DFT results

formula	space group	method	bulk elastic modulus [GPa]
CCuV2	#194	DFT (r2SCAN)	188
Nd2Fe4Ir13	R3m	DFT (r2SCAN)	240
RuTa8	#139	DFT (r2SCAN)	216
Cd5Dy3	#65	DFT (r2SCAN)	62
YNi5Si3	Pnma	DFT (r2SCAN)	178
Ge3Hf3V2	#193	DFT (r2SCAN)	142
GeTi	#62	r2SCAN+rVV10	140
O14Rb3V5	#157	DFT (r2SCAN)	42
åkermanite-type CoO7Si2Sr2	-	r2SCAN+U	96
Hg6Tl	#148	r2SCAN+rVV10	30
As2Fe2Rb	#139	DFT (r2SCAN)	36
In2Te8Zn5	#119	r2SCAN+rVV10	41
AlNi12Pt3	#123	DFT (r2SCAN)	215
AuGe2LaLi	#119	DFT (r2SCAN)	82
Sr3Cu3Zn	Imm2	DFT (r2SCAN)	31
SrPd2In5	Immm	DFT (r2SCAN)	66